{"compound": "Mo2VReTe8", "space_group": "Pmm2", "method": "r2SCAN+rVV10", "density of states within about 0.4 eV of the Fermi level [states/eV per atom]": 0.310, "spin polarisation near the Fermi level [%]": -2.18, "largest spin moment on one atom [μB]": 1.274}
{"compound": "MgNi2AuN", "space_group": "P4/mmm", "system": "As at the N position, 25% As", "method": "DFT (PBEsol)", "density of states within about 0.4 eV of the Fermi level [states/eV per atom]": 0.547}